DFT results

Formula & Case & Theory & Remark & CBM weight on Nb [%] & Exchange splitting of the conduction band minimum (minority minus majority spin) [eV] \\
\hline
R3m InGaZnO4 with 11.1% of the Ga atoms replaced by Nb (1.4×10²¹ cm⁻³) & Ga and Zn on separate crystal planes, periodically arranged neutral dopants, cell fixed to the undoped r2SCAN one, site point group m, spin-orbit interaction omitted & DFT (r2SCAN) & not checked against measurements; another form is close in energy, and other methods may prefer it & 0.9 & 0.017 \\